Simulation summary

compound & space group & theory & mean distance from W to its 7 nearest neighbours [Å] \\
\hline
W$_{3}$ZrO$_{8}$ & P1 & DFT-PBEsol & 2.071 \\